Computed values

rhombohedral Cd6InSb4I3 (R3), (10-11) surface
functional: r2SCAN
specific surface energy: 0.3 J m-2

monoclinic MgHgSb2 (P21/c), (001) surface
functional: r2SCAN
specific surface energy: 0.3 J m-2

monoclinic Sn4Ge4SeS7 (P21), (10-2) surface
functional: r2SCAN+rVV10
specific surface energy: 0.4 J m-2

Na5(CN2)2(N3) (I4/mmm), (001) surface
functional: r2SCAN
remark: may be polar
specific surface energy: 1.0 J m-2

Mg4ZnTi15N20 (P4/m), (120) surface
functional: r2SCAN
specific surface energy: 1.3 J m-2

orthorhombic Gd3ScO6 (Cmc21), (221) surface
functional: r2SCAN
specific surface energy: 1.1 J m-2

U2Cr2C3 (C2/m), (31-1) surface, no spin
functional: PBEsol
specific surface energy: 2.1 J m-2

tetragonal Ag2Be17S18 (P-4m2), (101) surface
functional: r2SCAN
specific surface energy: 0.7 J m-2